[PET-OMat-S (machine-learned potential)] Lu3 S2 Te1 (P-3m1, No. 164): volume = 22.0 Å³/atom
[MS-PBEl] F2 Rb1 (I4/mmm, No. 139), +3% [100] uniaxial strain, lateral dimensions fixed: average DOS within approximately ±0.2 eV of the Fermi level = 1.699 states/eV per atom, mean magnitude of the group velocity on the Fermi surface = 0.616 10⁵ m/s